Simulation summary

At the hybrid DFT (HSE06) level, an O vacancy paired with a substitutional Ba impurity at the Hf site in monoclinic HfO2 (O site with 3 Hf ligands, mean bond length 2.08 Å, net spin moment 0 μB when the charge is 0 and 1 μB when it is -1) (remark: the host also self-traps holes; such values missed their lab check) shows an emission width at 0 K (hole capture at charge -1) of 0.50 eV.

According to DFT (r2SCAN), a native C interstitial paired with a substitutional P impurity at the C site in 4H-SiC (space group P6_3mc) (C(h) site, total magnetization 1 μ_B (q = 0) and 0 μ_B (q = -1)) (remark: such values missed their lab check) has an emission width at 0 K (hole capture at charge -1) of 0.40 eV.

According to HISS, an O vacancy paired with a substitutional C impurity at the O site in alpha-Al2O3 (total spin moment of 0 μB in the 0 charge state and 1 μB in the -1 charge state) (remark: a lower electronic state was found; such values missed their lab check) has an emission width at 0 K (electron capture at charge 0) of 0.73 eV and an emission width at 0 K (hole capture at charge -1) of 0.70 eV.

According to HISS, a substitutional La impurity at the Zr site in HfZrO4 (space group Pc) (total spin moment of 1 μB in the 0 charge state and 0 μB in the -1 charge state) (remark: the same atoms are lower as another defect; such values missed their lab check) has an emission width at 0 K (electron capture at charge 0) of 0.69 eV.

At the hybrid DFT (HSE06) level, a substitutional S dopant paired with a substitutional Ge dopant in Si (total spin moment of 0 μB in the +2 charge state and 1 μB in the +1 charge state) (remark: such values missed their lab check) shows an emission width at 0 K (electron capture at charge +2) of 0.04 eV and an emission width at 0 K (hole capture at charge +1) of 0.12 eV.